Relaxed structures from a DFT study of AlAs (F-43m); in compression along [110]

They can include metastable forms, forms that only their symmetry keeps from distorting, and reference structures, such as a clean host or a free molecule. Many lattices were held, and may come from another functional.

The crystal (AlAs), relaxed in r2SCAN with its compressive strain held at 0.8% and its other strains free:
{"group": "Imm2", "cell": {"a": 3.981, "b": 4.013, "c": 5.696}, "sites": [["Al", "2a", 0, 0, 0.9994], ["As", "2b", 0, 0.5, 0.7506]]}

The crystal (AlAs), relaxed in r2SCAN with its compressive strain held at 2% and its other strains free:
{"group": "Imm2", "cell": {"a": 3.933, "b": 4.014, "c": 5.728}, "sites": [["Al", "2b", 0, 0.5, 0.9985], ["As", "2a", 0, 0, 0.7515]]}

The crystal (AlAs), relaxed in r2SCAN with its compressive strain held at 4% and its other strains free:
{"group": "Imm2", "cell": {"a": 3.852, "b": 4.016, "c": 5.778}, "sites": [["Al", "2a", 0, 0, 0.997], ["As", "2b", 0, 0.5, 0.753]]}

The crystal (AlAs), relaxed in r2SCAN with its compressive strain held at 6% and its other strains free:
{"group": "Imm2", "cell": {"a": 3.772, "b": 4.018, "c": 5.824}, "sites": [["Al", "2a", 0, 0, 0.9954], ["As", "2b", 0, 0.5, 0.7546]]}

The crystal (AlAs), relaxed in r2SCAN with its compressive strain held at 8% and its other strains free:
{"group": "Imm2", "cell": {"a": 3.692, "b": 4.02, "c": 5.87}, "sites": [["Al", "2a", 0, 0, 0.9939], ["As", "2b", 0, 0.5, 0.7561]]}

The crystal (AlAs), relaxed in r2SCAN with its compressive strain held at 10% and its other strains free:
{"group": "Imm2", "cell": {"a": 3.612, "b": 4.024, "c": 5.914}, "sites": [["Al", "2a", 0, 0, 0.9922], ["As", "2b", 0, 0.5, 0.7578]]}

The crystal (AlAs), relaxed in r2SCAN with its compressive strain held at 12% and its other strains free:
{"group": "Imm2", "cell": {"a": 3.531, "b": 4.027, "c": 5.95}, "sites": [["Al", "2b", 0, 0.5, 0.9906], ["As", "2a", 0, 0, 0.7594]]}

The crystal (AlAs), relaxed in r2SCAN with its compressive strain held at 14% and its other strains free:
{"group": "Imm2", "cell": {"a": 3.451, "b": 4.03, "c": 5.999}, "sites": [["Al", "2a", 0, 0, 0.9887], ["As", "2b", 0, 0.5, 0.7613]]}

The crystal (AlAs), relaxed in r2SCAN with its compressive strain held at 16% and its other strains free:
{"group": "Imm2", "cell": {"a": 3.371, "b": 4.049, "c": 6.013}, "sites": [["Al", "2b", 0, 0.5, 0.9863], ["As", "2a", 0, 0, 0.7637]]}

The crystal (AlAs), relaxed in r2SCAN with its compressive strain held at 20% and its other strains free:
{"group": "Imm2", "cell": {"a": 3.21, "b": 4.194, "c": 5.972}, "sites": [["Al", "2a", 0, 0, 0.9767], ["As", "2b", 0, 0.5, 0.7733]]}

The crystal (AlAs), relaxed in r2SCAN with its compressive strain held at 19% and its other strains free:
{"group": "Imm2", "cell": {"a": 3.25, "b": 4.145, "c": 5.988}, "sites": [["Al", "2a", 0, 0, 0.9796], ["As", "2b", 0, 0.5, 0.7704]]}

The crystal (AlAs), relaxed in r2SCAN with its compressive strain held at 18% and its other strains free:
{"group": "Imm2", "cell": {"a": 3.291, "b": 4.097, "c": 6.009}, "sites": [["Al", "2a", 0, 0, 0.9825], ["As", "2b", 0, 0.5, 0.7675]]}

The crystal (AlAs), relaxed in PBEsol with its compressive strain held at 0.8% and its other strains free:
{"group": "Imm2", "cell": {"a": 3.981, "b": 4.015, "c": 5.695}, "sites": [["Al", "2a", 0, 0, 0.9993], ["As", "2b", 0, 0.5, 0.7507]]}

The crystal (AlAs), relaxed in PBEsol with its compressive strain held at 2% and its other strains free:
{"group": "Imm2", "cell": {"a": 3.933, "b": 4.015, "c": 5.729}, "sites": [["Al", "2b", 0, 0.5, 0.9984], ["As", "2a", 0, 0, 0.7516]]}

The crystal (AlAs), relaxed in PBEsol with its compressive strain held at 4% and its other strains free:
{"group": "Imm2", "cell": {"a": 3.852, "b": 4.017, "c": 5.78}, "sites": [["Al", "2a", 0, 0, 0.9968], ["As", "2b", 0, 0.5, 0.7532]]}

The crystal (AlAs), relaxed in PBEsol with its compressive strain held at 6% and its other strains free:
{"group": "Imm2", "cell": {"a": 3.772, "b": 4.019, "c": 5.832}, "sites": [["Al", "2a", 0, 0, 0.9953], ["As", "2b", 0, 0.5, 0.7547]]}

The crystal (AlAs), relaxed in PBEsol with its compressive strain held at 8% and its other strains free:
{"group": "Imm2", "cell": {"a": 3.692, "b": 4.024, "c": 5.877}, "sites": [["Al", "2a", 0, 0, 0.9935], ["As", "2b", 0, 0.5, 0.7565]]}

The crystal (AlAs), relaxed in PBEsol with its compressive strain held at 10% and its other strains free:
{"group": "Imm2", "cell": {"a": 3.612, "b": 4.028, "c": 5.922}, "sites": [["Al", "2a", 0, 0, 0.9918], ["As", "2b", 0, 0.5, 0.7582]]}

The crystal (AlAs), relaxed in PBEsol with its compressive strain held at 12% and its other strains free:
{"group": "Imm2", "cell": {"a": 3.531, "b": 4.033, "c": 5.963}, "sites": [["Al", "2b", 0, 0.5, 0.99], ["As", "2a", 0, 0, 0.76]]}

The crystal (AlAs), relaxed in PBEsol with its compressive strain held at 14% and its other strains free:
{"group": "Imm2", "cell": {"a": 3.451, "b": 4.042, "c": 6.0}, "sites": [["Al", "2a", 0, 0, 0.9879], ["As", "2b", 0, 0.5, 0.7621]]}

The crystal (AlAs), relaxed in PBEsol with its compressive strain held at 18% and its other strains free:
{"group": "Imm2", "cell": {"a": 3.291, "b": 4.173, "c": 5.97}, "sites": [["Al", "2a", 0, 0, 0.9788], ["As", "2b", 0, 0.5, 0.7712]]}

The crystal (AlAs), relaxed in PBEsol with its compressive strain held at 16% and its other strains free:
{"group": "Imm2", "cell": {"a": 3.371, "b": 4.093, "c": 5.995}, "sites": [["Al", "2b", 0, 0.5, 0.9839], ["As", "2a", 0, 0, 0.7661]]}

The crystal (AlAs), relaxed in RPBE with its compressive strain held at 0.8% and its other strains free:
{"group": "Imm2", "cell": {"a": 4.046, "b": 4.082, "c": 5.787}, "sites": [["Al", "2a", 0, 0, 0.9994], ["As", "2b", 0, 0.5, 0.7506]]}

The crystal (AlAs), relaxed in RPBE with its compressive strain held at 2% and its other strains free:
{"group": "Imm2", "cell": {"a": 3.997, "b": 4.081, "c": 5.819}, "sites": [["Al", "2a", 0, 0, 0.9986], ["As", "2b", 0, 0.5, 0.7514]]}

The crystal (AlAs), relaxed in RPBE with its compressive strain held at 4% and its other strains free:
{"group": "Imm2", "cell": {"a": 3.916, "b": 4.083, "c": 5.866}, "sites": [["Al", "2a", 0, 0, 0.9972], ["As", "2b", 0, 0.5, 0.7528]]}

The crystal (AlAs), relaxed in RPBE with its compressive strain held at 6% and its other strains free:
{"group": "Imm2", "cell": {"a": 3.834, "b": 4.085, "c": 5.912}, "sites": [["Al", "2a", 0, 0, 0.9957], ["As", "2b", 0, 0.5, 0.7543]]}

The crystal (AlAs), relaxed in RPBE with its compressive strain held at 8% and its other strains free:
{"group": "Imm2", "cell": {"a": 3.753, "b": 4.089, "c": 5.959}, "sites": [["Al", "2b", 0, 0.5, 0.994], ["As", "2a", 0, 0, 0.756]]}

The crystal (AlAs), relaxed in RPBE with its compressive strain held at 10% and its other strains free:
{"group": "Imm2", "cell": {"a": 3.671, "b": 4.092, "c": 6.0}, "sites": [["Al", "2a", 0, 0, 0.9925], ["As", "2b", 0, 0.5, 0.7575]]}

The crystal (AlAs), relaxed in RPBE with its compressive strain held at 12% and its other strains free:
{"group": "Imm2", "cell": {"a": 3.59, "b": 4.095, "c": 6.043}, "sites": [["Al", "2a", 0, 0, 0.9908], ["As", "2b", 0, 0.5, 0.7592]]}

The crystal (AlAs), relaxed in RPBE with its compressive strain held at 14% and its other strains free:
{"group": "Imm2", "cell": {"a": 3.508, "b": 4.099, "c": 6.077}, "sites": [["Al", "2b", 0, 0.5, 0.9891], ["As", "2a", 0, 0, 0.7609]]}

The crystal (AlAs), relaxed in RPBE with its compressive strain held at 16% and its other strains free:
{"group": "Imm2", "cell": {"a": 3.426, "b": 4.112, "c": 6.117}, "sites": [["Al", "2a", 0, 0, 0.9867], ["As", "2b", 0, 0.5, 0.7633]]}

The crystal (AlAs), relaxed in RPBE with its compressive strain held at 20% and its other strains free:
{"group": "Imm2", "cell": {"a": 3.263, "b": 4.291, "c": 6.075}, "sites": [["Al", "2a", 0, 0, 0.9755], ["As", "2b", 0, 0.5, 0.7745]]}

The crystal (AlAs), relaxed in RPBE with its compressive strain held at 19% and its other strains free:
{"group": "Imm2", "cell": {"a": 3.304, "b": 4.231, "c": 6.088}, "sites": [["Al", "2a", 0, 0, 0.979], ["As", "2b", 0, 0.5, 0.771]]}

The crystal (AlAs), relaxed in RPBE with its compressive strain held at 18.5% and its other strains free:
{"group": "Imm2", "cell": {"a": 3.324, "b": 4.194, "c": 6.104}, "sites": [["Al", "2a", 0, 0, 0.9809], ["As", "2b", 0, 0.5, 0.7691]]}

The crystal (AlAs), relaxed in RPBE with its compressive strain held at 17.35% and its other strains free:
{"group": "Imm2", "cell": {"a": 3.371, "b": 4.157, "c": 6.102}, "sites": [["Al", "2a", 0, 0, 0.9836], ["As", "2b", 0, 0.5, 0.7664]]}

The crystal (AlAs), relaxed in RPBE with its compressive strain held at 18% and its other strains free:
{"group": "Imm2", "cell": {"a": 3.345, "b": 4.182, "c": 6.099}, "sites": [["Al", "2a", 0, 0, 0.982], ["As", "2b", 0, 0.5, 0.768]]}
